Computed values

| formula | symmetry | system | theory | remark | result |
|---|---|---|---|---|---|
| BaSr2Cu3As3 | R32 | - | PET-MAD-S 1.6 (machine-learned potential) | - | cell volume per atom 23.5 Å^3/atom |
| Ta2ReS5Se | Cm | neutral S interstitial, 36-atom cell | SCAN | - | density of electronic states g(E) within roughly 0.4 eV on either side of the Fermi level 0.276 states/eV per atom |
| In3GaAl3P7 | Imm2 | neutral In-on-Al antisite (site 1 of 3), 28-atom cell | GW (G0W0@r2SCAN) | - | calculated widest band gap in the vicinity of the Fermi level 2.168 eV; calculated HOMO-LUMO gap 2.168 eV |
| Zr4In2N | I41/amd | - | OFR2 | doubtful: it includes the strain energy of another functional's geometry | formation energy from the elements -0.83 eV atom⁻¹ |
| CdAl2S3Se | P1 | P substituting for Se, 1 in 5 | r2SCAN meta-GGA | - | substitutional energy 2.11 eV |
| Hf-Zr-Co compound Hf$_5$ZrCo$_4$ | P4/mmm | (110)-oriented surface, 4.4 Å thick film | DFT (PBEsol) | - | work function 3.79 eV |
| La-Al compound La$_3$Al$_4$ | Immm | - | DFT (PBEsol) | - | cell volume per atom 26.8 Å^3/atom |
| FeSi-type ruthenium monosilicide | P2$_1$3 | Cr substituting for Ru, 1-in-16 replacement | PET-OMat-S+D3(BJ) (machine-learned potential) | - | substitutional energy 0.84 eV |